With DD-r2SCANH with spin-orbit coupling, we obtain for KMoO3F [P21/m] a smallest vertical gap relative to the band gap Eg, both from DD-r2SCANH of 0.03 eV.
Calculations on the (10-10) surface of YHfRe3Os [P63mc] with DFT (r2SCAN) yield a work function φ of 3.42 eV.